Calculated properties

Q: What does LDA give for a (001)-cut slab of CuNi (~8 Å thick ({311} of the parent cubic lattice), outermost Cu replaced by Fe)?
A: The net magnetic moment μ is 0.9 μB/atom.

Task: estimate the PBEsol result for a (110) slab of D03 GaFe3 (t_film = 8.0 Å).
Answer: net magnetic moment μ 1.7 μB/atom

Task: estimate the HSE06 result for CrTi3N4 (P4/mmm).
Answer: net magnetic moment μ 0.3 μB/atom

Q: What does PBE give for a (0001) slab of Zn3Mn (P63/mmc) (t_film = 8.7 Å)?
A: The net magnetic moment μ is 0.9 μB/atom.